{"formula": "ordered BeAg₂Si₀.₅Ge₀.₅Se₄", "sg": "Amm2", "xc": "DFT (PBEsol)", "volume [Å³/atom]": 22.2}
{"formula": "Y₃AuZn₂Al₃", "sg": "P6̄2m", "xc": "MS-B86bl", "volume [Å³/atom]": 20.5}
{"formula": "Hf2SnS4Se2", "sg": "P3m1", "case": "-0.75% biaxial strain in the (0001) plane", "xc": "SevenNet-l3i5+D3(BJ) (machine-learned potential)", "volume [Å³/atom]": 22.7}
{"formula": "ScAgV₂O₇", "sg": "C2", "xc": "PET-OMat-S+D3(BJ) (machine-learned potential)", "volume [Å³/atom]": 14.0}